DFT results

GGA-PBEsol gives rhombohedral TlSrBaRbI6 [R3, No. 146] a Debye temperature from elastic constants of 79.87 K. PET-OMAD-S (machine-learned potential) gives trigonal BiSn3SbSe6 [P312, No. 149] a Debye temperature from elastic constants of 187.4 K. GGA-PBEsol gives tetragonal BeMgSi2P4 [I-4, No. 82] a Debye temperature from elastic constants of 549.5 K. DFT-LDA gives orthorhombic Ca2BaO3 [Immm, No. 71] a Debye temperature from elastic constants of 459.2 K. Experimentally, GaAs (zincblende, F-43m) has a Debye temperature of 344 K (300 K). PET-OMAD-S (machine-learned potential) gives hexagonal gallium monoarsenide [P63/mmc, No. 194] a Debye temperature from elastic constants of 170.8 K. SevenNet-0+D3(BJ) (machine-learned potential) gives monoclinic MgCaSrTeO6 [Cm, No. 8] a Debye temperature from elastic constants of 475.9 K. GGA-PBEsol gives rhombohedral Cd4MgSe3Te2 [R3m, No. 160] a Debye temperature from elastic constants of 177.4 K. GGA-PBEsol predicts that rhombohedral NiSrSi2 [R-3m, No. 166] has a Debye temperature from elastic constants of 422.5 K. r²SCAN predicts that monoclinic Sn3Ge3S2Te4 [Cm, No. 8] has a Debye temperature from elastic constants of 196.0 K. GGA-PBEsol gives trigonal CdPbSSe [P3m1, No. 156] a Debye temperature from elastic constants of 175.4 K. GGA-PBEsol gives rhombohedral AuScO2 [R-3m, No. 166] a Debye temperature from elastic constants of 321.5 K. GGA-PBEsol predicts that monoclinic NbVGe4 [C2/m, No. 12] has a Debye temperature from elastic constants of 510.6 K.